Calculated properties

## clean TiN(100), reaction RuO4 → RuO3* + O* at a full inhibitor layer of trichloro(propyl)silane (bound by Si(nPr)Cl3 → SiC3H7Cl2* + Cl*; 1.7 per nm²), A = 1.78 nm², P = 10 Pa
transition-state theory on optB88-vdW//r2SCAN+rVV10 results
remark: not checked against measurements; its electronic state is in doubt; the product can fall back, so it assumes a further step that takes 1 s; with estimated vibrations
log10 of the net turnover frequency in s⁻¹ at 150 °C, neglecting competing reactions: -14.4
log10 of the net turnover frequency in s⁻¹ at 250 °C, neglecting competing reactions: -11.5
log10 of the net turnover frequency in s⁻¹ at 350 °C, neglecting competing reactions: -9.5